| crystal | symmetry | method | remark | enthalpy of formation [eV atom⁻¹] | lab value |
|---|---|---|---|---|---|
| SnTe | P-6m2 | SevenNet-l3i5 (machine-learned potential) | - | -0.18 | SnTe (Fm-3m): formation enthalpy -14.5 kcal/mol (298 K) |
| TlAlSiO4 | P63 | MS2 | doubtful: it includes the strain energy of another functional's geometry | -2.60 | - |
| AsIn3Sb2 | C2221, #20 | DFT-PBE | - | -0.15 | - |
| GaHgSeTe | P4/mmm, #123 | DFT-PBE | - | -0.16 | - |